Computed values

r²SCAN+rVV10 gives SrTiO3 (perovskite, 4 f.u. cell, 3 Ba in place of Sr) (lowest arrangement found, (110) film at -2% biaxial strain, space group Pmm2) (remark: not checked against measurements; for one orientation of the dopants) an O-projected weight of the valence band edge of 0.99, a Ti contribution to the conduction band minimum of 0.93 and an O contribution to the conduction band minimum of 0.05.
r²SCAN+rVV10 gives the rutile phase of TiO2 ((111) film strained 25% of the way to the lattice of WO2, space group C2/c) (remark: not checked against measurements) an O-projected weight of the valence band edge of 0.96 and a Ti contribution to the conduction band minimum of 0.96.
r²SCAN+rVV10 gives KTaO3 with the perovskite structure ((001) film at -2% biaxial strain, space group P4mm) (remark: not checked against measurements) an O-projected weight of the valence band edge of 1 and a Ta contribution to the conduction band minimum of 0.94.
r²SCAN+rVV10 gives Ga-doped anatase TiO2 with 4 Ga substituting for Ti and 2 oxygen vacancies per 8 formula units (lowest arrangement found, stress-free, space group P1) (remark: not checked against measurements; the anatase cell is probably only metastable; the anatase cell is partly reconstructed) an O-projected weight of the valence band edge of 0.94, a Ti contribution to the conduction band minimum of 0.87, a Ga contribution to the conduction band minimum of 0.07 and an O contribution to the conduction band minimum of 0.06.
r²SCAN+rVV10 gives (Al, Li) co-doped anatase TiO2 (1 Al_Ti + 1 Li_i in 16 f.u.) (lowest arrangement found, stress-free, space group C2) (remark: not checked against measurements) an O-projected weight of the valence band edge of 0.97 and a Ti contribution to the conduction band minimum of 0.97.
r²SCAN+rVV10 predicts that SrTiO3 (perovskite, 4 f.u. cell, 1 Hf in place of Ti) ((001) film clamped to the lattice of SrVO3, space group P4) (remark: not checked against measurements; for one orientation of the dopants) has an O-projected weight of the valence band edge of 0.96 and a Ti contribution to the conduction band minimum of 0.96.
r²SCAN+rVV10 predicts that SrTiO3 (perovskite, 8 f.u. cell, 4 Ba in place of Sr) (one quasi-random cell, stress-free, space group Cc) (remark: not checked against measurements) has an O-projected weight of the valence band edge of 0.99, a Ti contribution to the conduction band minimum of 0.92 and an O contribution to the conduction band minimum of 0.06.
r²SCAN+rVV10 gives aluminum- and antimony-doped TiO2 anatase (1 Al and 1 Sb in place of titanium in 16 formula units) (lowest arrangement found, stress-free, space group Pmm2) (remark: not checked against measurements) an O-projected weight of the valence band edge of 0.96 and a Ti contribution to the conduction band minimum of 0.98.
r²SCAN+rVV10 predicts that the anatase phase of TiO2 ((001) film at +0.5% biaxial strain, space group I41/amd) (remark: not checked against measurements) has an O-projected weight of the valence band edge of 0.97 and a Ti contribution to the conduction band minimum of 0.98.
r²SCAN+rVV10 gives Be-substituted rocksalt MgO (4 Be_Mg per 16-f.u. cell) (one quasi-random cell, (001) film clamped to the lattice of VN, space group P1) (remark: not checked against measurements) an O-projected weight of the valence band edge of 0.97, an O contribution to the conduction band minimum of 0.50, a Mg contribution to the conduction band minimum of 0.32 and a Be contribution to the conduction band minimum of 0.17.
r²SCAN+rVV10 gives BaZrO3 with the perovskite structure ((001) film at -3% biaxial strain, space group I4/mcm) (remark: not checked against measurements) an O-projected weight of the valence band edge of 0.97, a Zr contribution to the conduction band minimum of 0.87, a Ba contribution to the conduction band minimum of 0.07 and an O contribution to the conduction band minimum of 0.06.
r²SCAN+rVV10 gives a superlattice of alternating rutile TiO2 and ZrO2 layers in the (110) orientation (1 and 3 cation planes in turn, stress-free, space group Pm) (remark: not checked against measurements) an O-projected weight of the valence band edge of 0.99, a Ti contribution to the conduction band minimum of 0.86, an O contribution to the conduction band minimum of 0.09 and a Zr contribution to the conduction band minimum of 0.05.
r²SCAN+rVV10 predicts that rutile TiO2 with 1 Y for Ti and 1 Ta for Ti in 8 formula units (lowest arrangement found, stress-free, space group Cm) (remark: not checked against measurements) has an O-projected weight of the valence band edge of 0.98 and a Ti contribution to the conduction band minimum of 0.92.
r²SCAN+rVV10 gives (Mg, H) co-doped anatase TiO2 (1 Mg_Ti + 2 H_i in 8 f.u.) (lowest arrangement found, stress-free, space group P1) (remark: not checked against measurements) an O-projected weight of the valence band edge of 0.97 and a Ti contribution to the conduction band minimum of 0.98.
r²SCAN+rVV10 gives anatase TiO2 with 2 Al for Ti and 1 O vacancy in 8 formula units (lowest arrangement found, (101) film at 0% biaxial strain, space group P-1) (remark: not checked against measurements; the anatase cell is partly reconstructed; for one orientation of the dopants) an O-projected weight of the valence band edge of 0.95 and a Ti contribution to the conduction band minimum of 0.97.
r²SCAN+rVV10 predicts that RP-phase Ca2HfO4 ((001) film at 0% biaxial strain, space group Pbca) (remark: not checked against measurements) has an O-projected weight of the valence band edge of 0.93, a Ca-projected weight of the valence band edge of 0.05, a Hf contribution to the conduction band minimum of 0.74, a Ca contribution to the conduction band minimum of 0.21 and an O contribution to the conduction band minimum of 0.05.
r²SCAN+rVV10 predicts that Ruddlesden-Popper-type Sr3Ti2O7 with 1 K and 1 Ta substituting for Sr and Ti, respectively, per 2 formula units (lowest arrangement found, stress-free, space group Amm2) (remark: not checked against measurements) has an O-projected weight of the valence band edge of 0.98, a Ti contribution to the conduction band minimum of 0.66 and a Ta contribution to the conduction band minimum of 0.28.
r²SCAN+rVV10 predicts that a rutile cell of 8 TiO2 formula units with 1 Ti replaced with Zn and 2 H inserted interstitially (lowest arrangement found, stress-free, space group Cm) (remark: not checked against measurements) has an O-projected weight of the valence band edge of 0.74, a Zn-projected weight of the valence band edge of 0.19, a Ti-projected weight of the valence band edge of 0.07, a Ti contribution to the conduction band minimum of 0.93 and an O contribution to the conduction band minimum of 0.07.
r²SCAN+rVV10 predicts that Zr-doped rutile TiO2 (1 Zr replacing Ti in 8 formula units) ((110) film clamped to the lattice of RuO2, space group P1) (remark: not checked against measurements; functionals give different space groups; for one orientation of the dopants) has an O-projected weight of the valence band edge of 1, a Ti contribution to the conduction band minimum of 0.94 and an O contribution to the conduction band minimum of 0.05.
r²SCAN+rVV10 gives rutile-type TiO2 with 1 Sc and 1 Ta substituted on the Ti sublattice per 16-formula-unit cell (lowest arrangement found, stress-free, space group Fmm2) (remark: not checked against measurements; its symmetry isn't settled) an O-projected weight of the valence band edge of 0.97 and a Ti contribution to the conduction band minimum of 0.96.